At the hybrid DFT (HSE06) level, a manganese interstitial (Mn_{i}) in C-type yttrium(III) oxide (remark: a lower state may be missing; this method missed its lab check) shows a most positive stable charge of 4 e and a minimum stable charge state of -1 e.